r2SCAN meta-GGA predicts that CaSiTeO₆ (P6₃22, no. 182) has an elastic shear modulus of 62 GPa and a Young's modulus of 160 GPa.
r2SCAN meta-GGA predicts that Hf₆Zr₂Si₇S₃ (Cmcm, no. 63) has a magnetic moment per atom of 0.00 μB/atom.
r2SCAN meta-GGA gives Dy₃Sc₂Ga₃O₁₂ (I4₁/acd, no. 142) a density of 6.70 g/cm³ and an energy relative to the most stable decomposition products of 128 meV per atom.
r2SCAN meta-GGA predicts that a (0001) slab of CaTi₆C₃O₆ (P3̄1m, no. 162) has a work function Φ of 1.05 eV.